DFT results

Crystal	Symmetry	System	Functional	Remark	Result
ordered Mg₀.₁Zn₀.₄Cd₀.₁Hg₀.₄Se₀.₄Te₀.₆	P1, no. 1	-	r²SCAN	-	mean nearest-neighbour (NN) distance of magnesium for a coordination number of 4 2.727 angstrom
RuOsP₄ (110)	P2/m, no. 10	film 12.6 angstroms in thickness	HSEsol+SOC	doubtful: it includes the strain energy of another functional's geometry	surface energy per unit area 2.0 J m-2
TiZnGa	P-6m2	neutral Ga-on-Zn antisite, 36-atom cell, from the pure elements	MACE-MPA-0 (machine-learned potential)	-	defect formation enthalpy ΔHf -0.2 eV
wurtzstannite MnCu₂GeS₄	-	Hᵢ (q = 0) defect, relative to the pure elements, supercell of 32 atoms	SevenNet-l3i5 (machine-learned potential)	-	defect formation enthalpy ΔHf 1.0 eV